Simulation summary

EAM (force field) predicts that NiPd3Fe2 [C2/m] has a Hill-averaged shear modulus G_H of 51.21 GPa, a Young's modulus (Voigt–Reuss–Hill average) of 139.8 GPa, an isotropic Poisson ratio (VRH) of 0.365, a longitudinal wave velocity of the polycrystalline aggregate of 4.859 km s⁻¹, a transverse elastic wave velocity in the polycrystal of 2.240 km s⁻¹ and a Θ_D (elastic) of 317.3 K. MACE-MPA-0 (machine-learned potential) gives Ru3FeDy2Si4 [C222] a Hill-averaged shear modulus G_H of 67.22 GPa, a Young's modulus (Voigt–Reuss–Hill average) of 172.6 GPa, an isotropic Poisson ratio (VRH) of 0.284, a longitudinal wave velocity of the polycrystalline aggregate of 5.262 km s⁻¹, a transverse elastic wave velocity in the polycrystal of 2.890 km s⁻¹ and a Θ_D (elastic) of 377.3 K. PET-OMAD-S+D3(BJ) (machine-learned potential) gives As2SnTeSe4 [P1] a Hill-averaged shear modulus G_H of 12.46 GPa, a Young's modulus (Voigt–Reuss–Hill average) of 31.44 GPa, an isotropic Poisson ratio (VRH) of 0.262, a longitudinal wave velocity of the polycrystalline aggregate of 2.624 km s⁻¹, a transverse elastic wave velocity in the polycrystal of 1.490 km s⁻¹ and a Θ_D (elastic) of 165.8 K. DFT (r2SCAN) gives RbNaIrF6 [P312] a Hill-averaged shear modulus G_H of 7.58 GPa, a Young's modulus (Voigt–Reuss–Hill average) of 20.61 GPa, a C11 of 35.12 GPa, a C12 of 24.22 GPa, a C13 of 18.53 GPa and a C33 of 30.10 GPa. DFT-PBEsol gives Cd2SeTe [Pmn21] a Hill-averaged shear modulus G_H of 14.57 GPa, a Young's modulus (Voigt–Reuss–Hill average) of 39.56 GPa, an isotropic Poisson ratio (VRH) of 0.357, a longitudinal wave velocity of the polycrystalline aggregate of 3.374 km s⁻¹ and a transverse elastic wave velocity in the polycrystal of 1.591 km s⁻¹. MACE-MPA-0 (machine-learned potential) predicts that VNa2S2F [C2/m] has a Hill-averaged shear modulus G_H of 30.48 GPa, a Young's modulus (Voigt–Reuss–Hill average) of 74.80 GPa, an isotropic Poisson ratio (VRH) of 0.227, a longitudinal wave velocity of the polycrystalline aggregate of 5.391 km s⁻¹, a transverse elastic wave velocity in the polycrystal of 3.204 km s⁻¹ and a Θ_D (elastic) of 412.6 K. HISS predicts that UTlF6 [R-3] (remark: doubtful) has a Hill-averaged shear modulus G_H of 5.12 GPa, a Young's modulus (Voigt–Reuss–Hill average) of 12.89 GPa, a C11 of 24.53 GPa, a C12 of 10.20 GPa, a C13 of 3.29 GPa and a C33 of 9.64 GPa. MACE-MPA-0 (machine-learned potential) predicts that InSc2YN4 [P2/m] has a Hill-averaged shear modulus G_H of 121.4 GPa, a Young's modulus (Voigt–Reuss–Hill average) of 295.4 GPa, an isotropic Poisson ratio (VRH) of 0.216, a longitudinal wave velocity of the polycrystalline aggregate of 7.638 km s⁻¹, a transverse elastic wave velocity in the polycrystal of 4.594 km s⁻¹ and a Θ_D (elastic) of 649.8 K. DFT-PBEsol predicts that SnPb2S3 [Immm] (input structure: Imm2) has a Hill-averaged shear modulus G_H of 33.09 GPa, a Young's modulus (Voigt–Reuss–Hill average) of 83.95 GPa, a structural energy difference relative to the Immm form of 0.00 meV/atom, an isotropic Poisson ratio (VRH) of 0.269, a longitudinal wave velocity of the polycrystalline aggregate of 3.873 km s⁻¹ and a transverse elastic wave velocity in the polycrystal of 2.179 km s⁻¹. PET-OMAD-S (machine-learned potential) gives AlGa6AsSb6 [R3m] a Hill-averaged shear modulus G_H of 27.44 GPa, a Young's modulus (Voigt–Reuss–Hill average) of 69.66 GPa, a C11 of 91.61 GPa, a C12 of 31.66 GPa, a C13 of 26.63 GPa and a C33 of 100.4 GPa. SevenNet-0 (machine-learned potential) predicts that Ti5Fe4Ni [P4/mmm] has a Hill-averaged shear modulus G_H of 26.30 GPa, a Young's modulus (Voigt–Reuss–Hill average) of 75.44 GPa, a C11 of 262.9 GPa, a C12 of 152.3 GPa, a C13 of 156.0 GPa and a C33 of 258.4 GPa. DFT-PBEsol gives cubic antiperovskite Sr3SiO [Pm-3m] a Hill-averaged shear modulus G_H of 41.21 GPa, a Young's modulus (Voigt–Reuss–Hill average) of 98.05 GPa, a C11 of 111.2 GPa, a C12 of 23.40 GPa, a C44 of 39.51 GPa and an isotropic Poisson ratio (VRH) of 0.190.